First-principles data

[hybrid DFT (HSE06)] complex of one oxygen vacancy and 2 hydrogen atoms near the interface of amorphous SiO2 with the β-Ga2O3(-201) substrate, β-Ga2O3, 1.0 Å from interface 1 (remark: one site in one model; not checked against measurements): binding energy (positive if bound) relative to 2 separate atoms of interstitial H 5.2 Å into the β-Ga2O3 (Fermi level at the CBM of β-Ga2O3) = 1.49 eV